transition-state theory on r²SCAN+rVV10 run on a-SiO2 with a surface OH coverage of 4.1 per nm², reaction O-H* + HfCp(OMe)3 → O-Hf(C5H5)(OMe)2* + MeOH (HfCp(OMe)3 = (cyclopentadienyl)trimethoxohafnium) at a full inhibitor layer of (dimethylamino)trimethylsilane (bound by SiMe3(NMe2) + H* → SiC3H9* + C2H7N; 2.8 per nm²), less one molecule per cell,, at a gas pressure of 10 Pa, in a 1.45 nm² simulation cell (remark: not checked against measurements; one patch of a glass that a learned potential made; the slab has a lower form; with estimated vibrations) finished: log10 of the rate coefficient for desorption of the gaseous product in s⁻¹ at 250 °C = 11.6, log10 γ (γ = reaction probability per collision) at 250 °C = -3.0